Calculated properties

Q: What does r²SCAN give for an In atom (bonded to 6 O at 2.13 to 2.42 Å) in amorphous InGaZnO4 (cooled at 270 K/ps) (defect-free, quenched sample 4) (remark: such values missed their lab check, which had only other elements; a learned potential made the glass)?
A: The ¹¹⁵In nuclear quadrupole coupling constant (C_Q) is -173 MHz and the EFG asymmetry parameter η is 0.67.

Task: estimate the r2SCAN+rVV10 result for the reaction Zr(NMe2)4 → Zr(NMe2)3* + NMe2* (Zr(NMe2)4 = tetrakis(dimethylamido)zirconium) at a full inhibitor layer of (dimethylamino)trimethylsilane (bound by SiMe3(NMe2) + H* → SiC3H9* + C2H7N; 3.0 per nm²) on m-ZrO2(-111) hydroxylated with 4.5 bridging OH nm⁻² (A = 1.33 nm² per cell) (remark: not checked against measurements; a higher saddle may lie on the way; from a constrained structure, not a true saddle).
Answer: transition-state energy referenced to the reactants at infinite separation 2.67 eV, surface reaction barrier starting from the adsorbed state 3.38 eV and increase in TS energy caused by the inhibitor, relative to the uninhibited surface, each at its best site 4.31 eV